First-principles data

| Crystal | Case | Theory | Remark | Thermodynamic charge-state transition energy (0/-1) from the valence band top of GaN [eV] | Thermodynamic charge-state transition energy (-1/-2) from the valence band top of GaN [eV] |
|---|---|---|---|---|---|
| interstitial oxygen near the interfaces of SiO2 with the two polar faces of GaN | 6.2 Å into the amorphous SiO2 from interface 1, the Ga face, (0001), of GaN against SiO2, bonded to 1 O + 1 Si at charge +1, bonded to 1 Ga + 1 Si at charge -2 | TASK | one site in one model; its depth differs with its charge; the same calculation in HSE06 missed its lab check | 0.16 | 2.05 |